{"compound": "α-cristobalite SiO2(101) surface with 4.9 single silanol groups/nm²", "system": "reaction O-SiH(OH)2* + H2O → O-Si(OH)3* + H2 (co-reactant's ligand exchange; following O-H* + SiH(NMe2)3 → O-SiH(NMe2)2* + HNMe2 and then O-SiH(NMe2)2* + H2O → O-SiH(NMe2)(OH)* + HNMe2 and then O-SiH(NMe2)(OH)* + H2O → O-SiH(OH)2* + HNMe2; the grafted Si is bonded to one O of the surface), in-plane supercell area of 1.63 nm²", "method": "transition-state theory on rev-vdW-DF2//r2SCAN+rVV10", "remark": "r2SCAN+rVV10 missed its lab check on barriers; a higher saddle may lie on the way", "log10 reaction rate (s⁻¹ per free site, from the gas, 1 Torr, 100 °C)": -10.6, "log10 reaction rate (s⁻¹ per free site, from the gas, 1 Torr, 200 °C)": -8.0, "log10 reaction rate (s⁻¹ per free site, from the gas, 1 Torr, 300 °C)": -6.2, "log10 reaction rate (s⁻¹ per free site, from the gas, 1 Torr, 400 °C)": -5.0, "log10 of the rate constant (s⁻¹) for reaction from the adsorbed state at 100 °C": -8.5, "log10 of the rate constant (s⁻¹) for reaction from the adsorbed state at 200 °C": -4.0}
{"compound": "Ge(001)-(2×1)-H surface", "system": "reaction GeCl2(g) + H* → GeHCl2* (insertion in a surface bond) at a surface Sn atom next to Ge, A = 2.56 nm² per surface cell", "method": "transition-state theory on rev-vdW-DF2//r2SCAN+rVV10", "remark": "not checked against measurements", "base-10 logarithm of the per-site rate (s⁻¹, per free site) of barrier crossing from the gas at 1 Torr and 300 °C": -2.2, "base-10 logarithm of the per-site rate (s⁻¹, per free site) of barrier crossing from the gas at 1 Torr and 400 °C": -1.6, "base-10 logarithm of the per-site rate (s⁻¹, per free site) of barrier crossing from the gas at 1 Torr and 500 °C": -1.2, "log10 of the rate constant in s⁻¹ from the adsorbed state at 300 °C": 3.8, "log10 of the rate constant in s⁻¹ from the adsorbed state at 400 °C": 5.1, "log10 of the rate constant in s⁻¹ from the adsorbed state at 500 °C": 6.1}
{"compound": "β-Si3N4(0001) with 6.0 F and 6.0 NH per nm²", "system": "etch step (*N)2SiF2 + CH3F(g) → (*N)SiF3 + *N(CH3) (CH3F breaking the Si-N back bond; once the site has reacted with 1 HF; the site also has a dative bond to *NH2), 1.50 nm² cell", "method": "transition-state theory on RPBE//r2SCAN+rVV10", "remark": "r2SCAN+rVV10 missed its lab check on barriers", "log10 reaction rate (s⁻¹ per free site, from gas, 1 Torr, 25 °C)": -47.4, "log10 reaction rate (s⁻¹ per free site, from gas, 1 Torr, 250 °C)": -26.5, "log10 reaction rate (s⁻¹ per free site, from gas, 1 Torr, 600 °C)": -15.2}
{"compound": "F-terminated Ge(111) (one F per surface Ge atom)", "system": "etch step (*Ge)2GeF2 + H2O(g) → (*Ge)GeF2(OH) + *GeH (H2O breaking the Ge-Ge back bond; once the site has reacted with 1 F2), simulation cell of 1.25 nm²", "method": "transition-state theory on HSE06-D3(BJ)//r2SCAN+rVV10", "remark": "r2SCAN+rVV10 missed its lab check on barriers; an adsorbed atom starts beneath the surface", "log10 reaction rate (s⁻¹ per free site, from gas, 1 Torr, 25 °C)": -10.2, "log10 reaction rate (s⁻¹ per free site, from gas, 1 Torr, 250 °C)": -4.9, "log10 reaction rate (s⁻¹ per free site, from gas, 1 Torr, 600 °C)": -1.9, "log10 of the rate constant in s⁻¹ for reaction from the adsorbed state at 25 °C": -6.5, "log10 of the rate constant in s⁻¹ for reaction from the adsorbed state at 250 °C": 1.7, "log10 of the rate constant in s⁻¹ for reaction from the adsorbed state at 600 °C": 6.1}
{"compound": "hydroxylated α-Al2O3(0001) surface with 15.3 nm⁻² of bridging OH", "system": "reaction O-Si(SiCl3)Cl2* + H2O → O-Si(SiCl3)Cl(OH)* + HCl (co-reactant's ligand exchange; following O-H* + Si2Cl6 → O-Si(SiCl3)Cl2* + HCl; the grafted Si is bonded to one O and two OH of the surface; SiCl3 = trichlorosilyl), in-plane supercell area of 1.37 nm²", "method": "transition-state theory on r2SCAN+rVV10", "remark": "this method missed its lab check on barriers; the products lie above the transition state; the saddle may be that of another motion", "log10 reaction rate (s⁻¹ per free site, from the gas, 1 Torr, 300 °C)": 4.9, "log10 reaction rate (s⁻¹ per free site, from the gas, 1 Torr, 400 °C)": 4.6, "log10 of the rate constant (s⁻¹) for reaction from the adsorbed state at 100 °C": 6.1, "log10 of the rate constant (s⁻¹) for reaction from the adsorbed state at 200 °C": 7.4, "log10 of the rate constant (s⁻¹) for reaction from the adsorbed state at 300 °C": 8.2, "log10 of the rate constant (s⁻¹) for reaction from the adsorbed state at 400 °C": 8.9}
{"compound": "H-terminated Si(110) (one H per surface Si atom)", "system": "etch step I2(g) → I (on the site's neighbour I) + I (on the site's neighbour Si), with the surface's Si-Si (the named bond) parted (the first reaction of I2 near the Si-Si chain bond of (*Si)(*SiH)SiI2; once the site has reacted with 1 HI), simulation cell of 1.25 nm²", "method": "transition-state theory on RPBE//r2SCAN+rVV10", "remark": "r2SCAN+rVV10 missed its lab check on barriers; a barrierless path may exist; a lower path may exist; another bond may react more easily", "log10 reaction rate (s⁻¹ per free site, from gas, 1 Torr, 25 °C)": -21.6, "log10 reaction rate (s⁻¹ per free site, from gas, 1 Torr, 250 °C)": -11.3, "log10 reaction rate (s⁻¹ per free site, from gas, 1 Torr, 600 °C)": -5.7}
{"compound": "clean InAs(110)", "system": "reaction H2Se(g) → SeH* + H* (dissociative adsorption; SeH goes to the In atom and H to the As atom) at two bonded surface atoms (bare In and bare As), 1.57 nm² cell", "method": "transition-state theory on r2SCAN+rVV10", "remark": "this method missed its lab check on barriers", "base-10 logarithm of the per-site rate (s⁻¹, per free site) of barrier crossing from the gas at 1 Torr and 400 °C": 2.8, "base-10 logarithm of the per-site rate (s⁻¹, per free site) of barrier crossing from the gas at 1 Torr and 550 °C": 2.8, "base-10 logarithm of the per-site rate (s⁻¹, per free site) of barrier crossing from the gas at 1 Torr and 700 °C": 2.8, "log10 of the rate constant in s⁻¹ from the adsorbed state at 400 °C": 7.6, "log10 of the rate constant in s⁻¹ from the adsorbed state at 550 °C": 8.5, "log10 of the rate constant in s⁻¹ from the adsorbed state at 700 °C": 9.2}
{"compound": "bare GaN(10-10)", "system": "reaction H2 → H* + H* (dissociative adsorption), 0.99 nm² cell", "method": "transition-state theory on rev-vdW-DF2//r2SCAN+rVV10", "remark": "r2SCAN+rVV10 missed its lab check on barriers", "base-10 logarithm of the per-site rate (s⁻¹, per free site) of barrier crossing from the gas at 1 Torr and 100 °C": 3.2, "base-10 logarithm of the per-site rate (s⁻¹, per free site) of barrier crossing from the gas at 1 Torr and 200 °C": 3.2, "base-10 logarithm of the per-site rate (s⁻¹, per free site) of barrier crossing from the gas at 1 Torr and 300 °C": 3.2, "base-10 logarithm of the per-site rate (s⁻¹, per free site) of barrier crossing from the gas at 1 Torr and 400 °C": 3.3}